Simulation summary

Formula, Symmetry, System, Theory, Remark, Result
Ta2CoRu3, "R-3m, no. 166", -, OFR2, -, density of states within about 0.4 eV of the Fermi energy 1.196 states/eV per atom
Pt3ZnPbSb, "Amm2, no. 38", -, vdW-DF2, -, density of states within about 0.4 eV of the Fermi energy 0.443 states/eV per atom
1T-SiTe2, -, "Ti-on-Si substitution, on 1 of 9 sublattice sites", r2SCAN+rVV10, -, density of states within about 0.4 eV of the Fermi energy 0.421 states/eV per atom
D022 NbAl3, -, -, optB86b-vdW, -, density of states within about 0.4 eV of the Fermi energy 0.180 states/eV per atom
In4Sn2GaBi, "P-4m2, no. 115", -, PBEsol+D3, -, density of states within about 0.4 eV of the Fermi energy 0.498 states/eV per atom
La2Rh4Ge3Si, "P-4m2, no. 115", -, vdW-DF3-opt2, -, density of states within about 0.4 eV of the Fermi energy 0.620 states/eV per atom
Ca2RuZn3, "R-3m, no. 166", "Sr-on-Ca substitution, on 1 of 8 sublattice sites", r²SCAN, -, density of states within about 0.4 eV of the Fermi energy 0.486 states/eV per atom
Ca3PdZn8, "C2/m, no. 12", "Na-on-Ca substitution (16-fold site), on 1 of 9 sublattice sites", optPBE-vdW, -, density of states within about 0.4 eV of the Fermi energy 0.435 states/eV per atom
Y6Ga2Al, P-62m, "neutral Al-on-Y antisite (11-fold site), 27-atom cell", r²SCAN, -, density of states within about 0.4 eV of the Fermi energy 0.975 states/eV per atom
Ti2Co, "Fd-3m, no. 227", "Zr-on-Ti substitution (6-fold site), on 1 of 16 sublattice sites", OFR2, -, density of states within about 0.4 eV of the Fermi energy 1.055 states/eV per atom
Sc5Ge2Te2, "Cmce, no. 64", "neutral missing Sc atom (14-fold site), 36-site supercell", HISS, -, density of states within about 0.4 eV of the Fermi energy 0.551 states/eV per atom
ScPd2In2, "P-3m1, no. 164", -, DFT-LDA, -, density of states within about 0.4 eV of the Fermi energy 0.374 states/eV per atom
CoNiSi, Pnma, -, r²SCAN, -, density of states within about 0.4 eV of the Fermi energy 0.766 states/eV per atom
Nb3Se, "Pm-3n, no. 223", -, MS-PBEl, -, density of states within about 0.4 eV of the Fermi energy 0.543 states/eV per atom
VMnAl2, "P4/mmm, no. 123", -, BLYP, -, density of states within about 0.4 eV of the Fermi energy 0.707 states/eV per atom; spin polarization near the Fermi level -5.02 %; maximum spin magnetic moment on a single atom 2.410 Bohr magnetons
Sr2Rh5Ge4, "Fmmm, no. 69", "Sb-on-Ge substitution, on 1 of 12 sublattice sites", GGA-PBEsol, -, density of states within about 0.4 eV of the Fermi energy 0.380 states/eV per atom
H2I3, "Fdd2, no. 43", -, optPBE-vdW, doubtful, density of states within about 0.4 eV of the Fermi energy 0.542 states/eV per atom
Ti5TaAl2C4, P-3m1, -, HSE, -, density of states within about 0.4 eV of the Fermi energy 0.271 states/eV per atom
Pt4SSe5Te2, "Pm, no. 6", -, OFR2, doubtful, density of states within about 0.4 eV of the Fermi energy 0.276 states/eV per atom
AgCu8In3, "Cm, no. 8", "neutral missing In atom (next to 1 Ag, 12 Cu and 3 In), 36-site supercell", HSE, -, density of states within about 0.4 eV of the Fermi energy 0.289 states/eV per atom
Fe6Co3Pt4Ni3, "Cmmm, no. 65", "Al-on-Fe substitution (next to 2 Co, 4 Fe, 2 Ni and 4 Pt), on 1 of 12 sublattice sites", HSEsol, -, density of states within about 0.4 eV of the Fermi energy 0.281 states/eV per atom; spin polarization near the Fermi level -42.34 %; net μ_spin per cell 54.86 Bohr magnetons; maximum spin magnetic moment on a single atom 3.447 Bohr magnetons
Sr2Pt3PdAl4, "P-4m2, no. 115", "neutral missing Al atom (site 1 of 3), 30-site supercell", r²SCAN, -, density of states within about 0.4 eV of the Fermi energy 0.438 states/eV per atom
TaMoN, "P4/nmm, no. 129", -, r²SCAN, -, density of states within about 0.4 eV of the Fermi energy 0.263 states/eV per atom
YPtPdIn, P-3m1, "neutral Pt vacancy, 32-atom cell", GGA-PBEsol, -, density of states within about 0.4 eV of the Fermi energy 0.536 states/eV per atom